Computed values

wurtzite GaN, interstitial Ti atom, charge +3, spin 1/2, about Cs symmetry, nucleus: Ga with 4 N at 1.91 to 2.01 Å, 2.81 Å from the atom with the most spin | PBEsol on HSE06 geometries | ⁶⁹Ga quadrupolar coupling constant C_Q: 24.1 MHz | net spin within the atom's Voronoi cell: 0.010 electrons